Simulation summary

HISS gives AuCaGa2Pd(100) [No. 129] (6.3 Å film) a calculated energy gap of 0.00 eV.
HSE06+D3(BJ) predicts that Au2N4SeTe [No. 1] has a calculated energy gap of 1.63 eV.
hybrid DFT (HSE06) gives Co2Ga5La(010) [No. 71] (10.2 Å film) a calculated energy gap of 0.00 eV.
SOGGA gives C2SeSnV4(11-20) [No. 187] (7.7 Å film) a calculated energy gap of 0.00 eV.
hybrid DFT (HSE06) predicts that PPtRu(110) [No. 216] (3.9 Å film) has a calculated energy gap of 0.00 eV.
HISS predicts that Ge4Rh(10-10) [No. 152] (8.9 Å film) has a calculated energy gap of 0.00 eV. In experiments on bulk Ge4Rh (hexagonal, P3121), the band gap is 0 eV (a metal, no gap).
DFT-PBEsol gives Ni5Pd [No. 189] a calculated energy gap of 0.00 eV.
hybrid DFT (HSE06) gives AlLaZn(110) [No. 62] (7.9 Å film) a calculated energy gap of 0.00 eV.
DFT (r2SCAN) predicts that Co5Si [No. 123] has a calculated energy gap of 0.00 eV.
HSE06@PBE gives NaO4Re [No. 88] a calculated energy gap of 5.18 eV.
hybrid DFT (HSE06) gives MgO2Sn(010) [No. 40] (9.3 Å film) a calculated energy gap of 2.55 eV.
hybrid DFT (HSE06) predicts that Rb3AuSn4 [Pmmn] has a calculated energy gap of 0.99 eV.
GFN1-xTB (tight binding) gives W3Se3S2Te [Cm] (remark: doubtful: it relaxed to a cell whose proportions differ from the given one's by over 8%) a calculated energy gap of 0.55 eV.
hybrid DFT (HSE06) predicts that a sheet of CaPb2Br6 [C2/m] (1 layer) has a calculated energy gap of 4.09 eV.
mBEEF gives TiW3(110) [No. 225] (6.7 Å film) a calculated energy gap of 0.00 eV.
DFT (r2SCAN) gives In3IrRh2(010) [No. 65] (13.1 Å film) a calculated energy gap of 0.00 eV.
hybrid DFT (HSE06) gives Hf6N5(110) [No. 12] (4.6 Å film) a calculated energy gap of 0.00 eV.
SCAN+rVV10 gives a (001) film of CaRhSn2 (about 15 Å thick) a calculated energy gap of 0.00 eV.
vdW-DF2 gives an atomically thin sheet of Ge2I6Sr [No. 12] (1 layer) a calculated energy gap of 2.42 eV.
hybrid DFT (HSE06) gives Pt5Rh(100) [No. 65] (9.7 Å film) a calculated energy gap of 0.00 eV.
HSE03+SOC gives a (11-20)-cut slab of CaNiSi2 (about 8 Å thick (on the ordered crystal's own axes), with Sr for the outermost Ca) a calculated energy gap of 0.00 eV.
HISS predicts that an atomically thin sheet of AsBiSe3 [No. 160] (3 layers) has a calculated energy gap of 1.01 eV.
hybrid DFT (HSE06) gives the (001) surface of EuIrSn2 [Cmcm] (15.0 Å film) a calculated energy gap of 0.00 eV.
DFT-PBEsol gives CrS3Th(001) [No. 62] (11.7 Å film) (remark: not the ground state) a calculated energy gap of 0.00 eV.
DFT (LDA) gives LuNaSe2(11-20) [No. 166] (10.0 Å film) a calculated energy gap of 1.61 eV.
DFT-PBEsol predicts that GaGeY(11-20) [No. 156] (4.1 Å film) has a calculated energy gap of 0.00 eV.
hybrid DFT (HSE06) gives a (001)-cut slab of LaPd4Sn6 (about 10 Å thick (on the ordered crystal's own axes), with Pb for the outermost Sn) a calculated energy gap of 0.00 eV.
DFT (r2SCAN) gives HgISbTe(010) [No. 8] (8.5 Å film) a calculated energy gap of 1.03 eV.
hybrid DFT (HSE06) gives NbSnTi2 [No. 63] a calculated energy gap of 0.00 eV.
hybrid DFT (HSE06) gives a (100)-cut slab of FeNiPt (about 8 Å thick (on the ordered crystal's own axes), with Pd for the outermost Fe) a calculated energy gap of 0.00 eV.
hybrid DFT (HSE06) predicts that Ge2IrTi2(100) [No. 128] (12.8 Å film) has a calculated energy gap of 0.00 eV.
r²SCAN+rVV10 predicts that the (010) surface of cotunnite HfO2 [Pnma] (6.6 Å film) (remark: doubtful) has a calculated energy gap of 5.23 eV. As measured, bulk HfO2 (phase not stated) has a band gap of 6.0 eV.